formula & symmetry & system & functional & remark & result \\
\hline
zircon-type ZrSiO4 & - & W substitutional on Zr (W_Zr) & DD-RSH-CAM & - & zero-phonon line energy E_ZPL for capture of a hole by the defect with charge 0 4.66 eV; reorganisation energy λ for hole capture by a centre of charge 0 1.62 eV; ⟨ħω⟩ (h⁺ capture, initial q = 0) 64 meV; lower bound to the Huang-Rhys S factor for hole capture at a centre in charge state 0 25.2; classical activation energy for non-radiative capture of a hole by the defect with charge 0 1.42 eV; peak emission energy Eem for hole capture at charge 0 (if radiative) 3.04 eV \\
ZrC & Fm-3m, cubic & vacancy-mediated Fe diffusion, replacing carbon, with a carbon-site vacancy as its partner & RPBE on r²SCAN geometries & not checked against measurements; activation energies built on it missed their lab check & 3D migration barrier 1.95 eV; highest transition-state energy among the impurity hops, referenced to the ground-state impurity–vacancy complex 0.20 eV \\
α-Al2O3 & R-3c, rhombohedral & Rh substitutional on Al (Rh_Al), defect charge -3, electron spin 1/2, point symmetry ~C1 & DD-PBE0 on HSE06 geometries & this charge is never the stable one & net spin magnetization summed over all Al sites -0.01 electrons; net spin magnetization summed over all O sites 0.15 electrons; net spin magnetization summed over all Rh sites 0.86 electrons \\
4H-SiC & P63mc & Mg on Si's site next to Sc on Si's site, 4H polytype, charge -1, spin 1, on the hexagonal site of Si and the quasi-cubic site of Si, about C1 symmetry, nucleus: C with 3 Si at 1.85 to 1.86 Å and 1 Mg at 2.14 Å, 3.3 Å from the atom with the most spin & r²SCAN on HSE06 geometries & the ground state is unsure & Voronoi spin population of the atom 0.471 electrons \\
elementary step MoF5(ads) + H(ads) → MoF4(ads) + HF(ads) on tetragonal MoSi2(110) (Mo/Si termination) & - & - & rev-vdW-DF2 & this method puts whole depositions too far uphill & energy change of the surface reaction, each species adsorbed on its own 0.32 eV \\
monoclinic HfO2 & P21/c & Ti on Hf's site next to interstitial H, net spin 0 μB at charge -1 and 1 μB at charge -2, in a metastable form at charge -1 & DD-r²SCAN & one charge is never the lowest (negative U); the pair isn't bound at some charges & offset ΔQ of the potential energy curve minima for charge states -1 and -2 1.73 amu^½ Å; maximum atomic displacement between charge states -1 and -2 0.14 Å \\
α-cristobalite SiO2(101) with 4.9 single silanols per nm² & - & band of the torsion of OH bonded to Si (one mode per cell) at the reacting site before the step O-Ru(C5H5)(CO)2* + H2O → O-Ru(OH)(CO)2* + CpH (earlier: RuCpEt(CO)2 binds at O-H and loses Et as C2H6), 1.6 nm² cell & r²SCAN+rVV10 & not checked against measurements; less sure, as it couples to atoms that were held & out-of-plane IR intensity per cell 10 km/mol \\
SiH2I2 adsorbed on Ni/Si-terminated NiSi(111) precovered with 1.7 CH2CHCH2 per nm² & - & 1.16 nm² cell & RPBE//rev-vdW-DF2 & the same calculation in rev-vdW-DF2 missed its lab check on clean surfaces; an adsorbed state may be short-lived; it may split as it lands & surface binding energy of the adsorbate, Eb (negative if bound) 0.33 eV \\
cyclo[CH2CH2CH2CH2CH2]* → cyclo[CH2CH2CH2CH2CH]* + H* on Pt(111) & - & - & rev-vdW-DF2 & this method missed its lab check & intrinsic activation energy of the surface step, from the adsorbed reactant 0.64 eV; transition-state energy relative to the gas-phase reactant 0.00 eV \\
H-terminated Ge(110) (one H per top Ge atom) with 2.2 H per nm² replaced by Br & - & A = 1.36 nm² per surface cell & HSE06//r²SCAN+rVV10 & r2SCAN+rVV10 missed its lab check on level shifts & change in vacuum level on surface modification, aligned to the potential in the slab interior 0.67 eV \\
amorphous oxide of In and Ga in the atomic ratio 3:1 & - & In atom (with a share of the trapped electrons; neighbours O at 2.18, 2.23, 2.25, 2.26 and 2.34 Å; nearest metal In at 2.78 Å; 1.97 Å from the defect) at an O vacancy with one H 2.3 Å away (charge -1; as H on metal; the missing O was bonded to 3 In; the metals nearest to the vacant site are In at 1.3 Å, In at 2.0 Å, In at 2.5 Å, In at 3.7 Å and In at 3.8 Å) & r²SCAN ΔSCF & not checked against measurements; a learned potential made the glass; the structure isn't a minimum in HSE06; it may ionize in a larger cell; metals trap two of the electrons, and in HSE06 such forms are almost never as stable as charge +1; without the cell's charged background, about 0.2 eV higher per unit of positive charge & ΔBE(In 3d) relative to the In mean in the defect-free film -0.33 eV \\
Si(110) surface with all other sites capped by H & - & band of the antisymmetric Ge-H stretch of GeH3 bonded to Ge (2 modes per cell) at the reacting site after the step GeH4(g) → GeH3* + H* (at two bonded surface atoms (bare Ge and bare Ge)), A_cell = 1.3 nm² & r²SCAN+rVV10 & the product may have lower forms & intensity-weighted average harmonic wavenumber 2150 1/cm; Morse-corrected vibrational frequency 2072 1/cm; harmonic wavenumber with deuterium substituted for hydrogen 1532 1/cm \\
insertion RhH(CO)4(g) + SiHCl(g) → Rh(SiH2Cl)(CO)4(g) & - & - & ωB97M-V//ωB97X-D3(BJ) & this method missed its lab check on transition metals' reaction enthalpies & reaction enthalpy ΔHr (298 K) -229.3 kJ mol⁻¹; ΔrG(100 °C, 1 bar) -164.8 kJ mol⁻¹; ΔrG(200 °C, 1 bar) -146.8 kJ mol⁻¹; ΔrG(300 °C, 1 bar) -128.7 kJ mol⁻¹; ΔrG(400 °C, 1 bar) -110.8 kJ mol⁻¹ \\
the aqueous cleavage of the Si-As bond of SiF3-AsH2 (a cluster model of arsenic-doped silicon) by OH⁻ & - & 3 further explicit waters, etchant at 1 mol/L, associative path & PBE0-D3(BJ)/SMD//B3LYP-D4 & this method missed its lab check; in ωB97M-V/SMD it lies below a neighboring minimum, so is no barrier from that side & free energy of the third activated complex (H transfer) relative to the sum of the individual reactant free energies at 25 °C -29.5 kJ mol⁻¹; G_rel of the 4th TS (H transfer, 25 °C, zero at separated reactants) -24.6 kJ mol⁻¹ \\
zinc-blende SiGe & - & Zn substitutional on Si (Zn_Si), an ordered alloy, charge -1, spin 1/2, about Cs symmetry, nucleus: Ge with 4 Si at 2.40 to 2.41 Å, 3.89 Å from the atom with the most spin, mean of 2 alike & PBEsol on HSE06 geometries & probably depends on the cell's size; the isotropic part lacks core polarization & isotropic hyperfine coupling A_iso of the ⁷³Ge nucleus -3.35 MHz; b(⁷³Ge) (hyperfine tensor with A∥ = a + 2b) -1.57 MHz \\
SiO2 film on (1-100)-oriented 4H-SiC & - & Si atom (bonded to 3 O at 1.59 to 1.91 Å and 1 C at 1.87 Å; 2.7 Å from the defect's centre; 0.7 Å into the amorphous SiO2 from the interface) at an O vacancy (charge +2; 0.3 Å into the amorphous SiO2 from the interface) in a stack & HSE06 ΔSCF & atoms' shifts narrowly missed their lab check; one small model of the interface; the frozen core made Si's shifts 12% too large in test molecules; includes this model's interface dipole & Si 2p CLS vs. the mean BE inside defect-free 4H-SiC 3.52 eV \\
amorphous oxide of In and Ga in the atomic ratio 2:1 & - & In atom (bonded to 5 O at 2.00 to 2.18 Å) (the lower in coupling of 2 such), pristine structure from quench run 8 & r²SCAN with semicore states & such values missed their lab check, which had only other elements; a learned potential made the glass & C_Q (e²qQ/h) of ¹¹⁵In 148 MHz \\
reaction Co(tmeda)Cl2* → CoCl2* + tmeda* on Si-terminated CoSi2(111) precovered with 6.1 I per nm² & - & 1.49 nm² cell, tmeda: tetramethylethylenediamine & harmonic transition-state theory on r²SCAN+rVV10//rev-vdW-DF2 & the same calculation in rev-vdW-DF2 missed its lab check on clean surfaces' barriers; an adsorbed state may be short-lived; the layer rearranges into a higher form than its reference, and a lower one may exist; the search may have missed a lower arrangement of the layer; getting through the layer probably has a higher barrier; may be too fast, as any rise to the separated fragments isn't counted & log10 of the forward rate coefficient in s⁻¹ at 200 °C 13.0; log10 of the forward rate coefficient in s⁻¹ at 300 °C 13.1; log10 of the forward rate coefficient in s⁻¹ at 400 °C 13.1 \\
solid Cd(C12H28NP2Te2)2 (C12H28NP2Te2 has SMILES CC(C)P(=[Te])(N=P([Te-])(C(C)C)C(C)C)C(C)C) & - & molecular crystal in the P-1 structure, primitive cell of 4 formula units & r²SCAN+rVV10//rev-vdW-DF2 & the same calculation in rev-vdW-DF2 missed its lab check on differences between like compounds & E_sub (no ZPE or thermal corrections) 216.9 kJ mol⁻¹; ΔH_subl at 298 K (est., static energy less 2RT) 212.0 kJ mol⁻¹ \\
ZrHfO4 & Pc, monoclinic & La substitutional on Zr (La_Zr), spin magnetic moments of 3 and 2 μB in charge states +2 and +1, respectively & hybrid DFT (HSE06) & the same atoms are lower as another defect; the spin is unsure; the host also self-traps holes; such energies were too low in their lab check & vertical valence-band-to-defect transition energy, initial charge +2 1.86 eV \\
anatase TiO2(001) hydroxylated to 4.7 terminal OH groups/nm² & - & F atom (bonded to Mo; F-Mo 1.83 Å; one of 2 alike) of intact adsorbed MoF6, surface coverage 0.78 nm⁻² & PBEsol ΔSCF on r²SCAN+rVV10 geometries & not checked against measurements; the real surface's full reconstruction is left out; at best metastable, as a reacted form is lower & F 1s XPS chemical shift referenced to the F atom bonded to Mo in the free MoF6 molecule -2.16 eV \\
HfO2 (amorphous) contacted on both sides by Ti3AlC(001) & - & O atom (bonded to 3 Hf at 1.99 to 2.04 Å; 2.5 Å from the defect's centre; 4.7 Å into the amorphous HfO2 from the electrode's outer plane) at an O vacancy (3.8 Å into the amorphous HfO2 from the electrode's outer plane) in a stack & r²SCAN ΔSCF & atoms' shifts narrowly missed their lab check; one small model of the interface; the stack's own moments are left out; the oxide's binding energies are probably too high & O 1s core-electron binding energy (CEBE) from the Fermi level, with one-line calibration to experiment 531.19 eV \\
amorphous oxide of In and Zn in the atomic ratio 1:5 & - & O atom (bonded to 3 Zn; 2.83 Å from the defect) at interstitial H (charge -1; as a hydroxyl; nearest metals Zn at 2.4 Å, Zn at 2.4 Å, In at 2.6 Å, Zn at 2.7 Å and In at 2.9 Å) & HSE06 on r²SCAN geometries & such values missed their lab check; a learned potential made the glass; it may ionize in a larger cell; metals trap two of the electrons, and in HSE06 such forms are almost never as stable as charge +1 & ¹⁷O NMR quadrupolar coupling parameter C_Q 4.24 MHz \\
NiSi2 & Fm-3m & Ir migration by the vacancy mechanism, starting from Ir on Si's site and a vacancy of Si, whose lowest pair has Ir moved to Ni's site, rich limits set by the pure elements or spontaneous vacancies, ignoring other compounds & optB86b-vdW on r²SCAN geometries & the same calculation in r2SCAN missed its lab check; may not be converged with the cell's size; an upper bound; diffusion in real samples may be far faster & Ni-rich activation energy for diffusion via equilibrium vacancies 1.47 eV; Si-rich activation energy for diffusion via equilibrium vacancies 1.96 eV \\